Compound; Symmetry; Method; Result
AuRb2Br7; I4/mmm; r2SCAN+rVV10; in-plane electron effective mass m*_ab 0.22 m₀
α-Eu2GeS4; -; r2SCAN meta-GGA; "m_e*[010] 0.64 m₀; electron m* at 11° relative to [10−1] 0.67 m₀; effective electron mass at 21° to the a* axis 1.7 m₀"